Calculated properties

With WC, we obtain for the (110) surface of Ti2Ru [Cmcm] (8.9 Å film) an average DOS within approximately ±0.2 eV of the Fermi level of 1.023 states/eV per atom.
With DFT (r2SCAN), we obtain for the (100) face of indium orthotantalate (InTaO4) [Cmmm] (film thickness 10.1 Å) an ionization potential (IP) of 6.7 eV.
Calculations on a 2D slab of SnTaZr2Se8 [Pm] (1L nanosheet) with HSE06+D3(BJ) (remark: doubtful: it includes the strain energy of another functional's geometry) yield a formation enthalpy of -0.9 eV atom⁻¹.
With DFT (r2SCAN), we obtain for PdW4Ta5 [P4/mmm] an a-axis lattice constant of 3.244 Å and a unit-cell parameter c of 15.96 Å.